DFT results

We ran r2SCAN+rVV10 on the ligand transfer Cl* + H(Me2amd) → Me2amd* + HCl (Me2amd = N,N'-dimethylacetamidinate), which hands Me2amd to a top La atom (originally bonded to 8 Cl) on LaCl3(10-10) surface (1.96 nm² supercell) and found that its N-La separation at the saddle point (bond formed in the reaction) is 2.45 Å, its H-Cl separation at the saddle point (bond formed in the reaction) is 1.50 Å, its interatomic H-N distance in the activated complex (bond cleaved by the reaction) is 1.32 Å, its interatomic Cl-La distance in the activated complex (bond cleaved by the reaction) is 4.09 Å and its lower bound on ν‡, the imaginary frequency at the saddle point is 82 1/cm.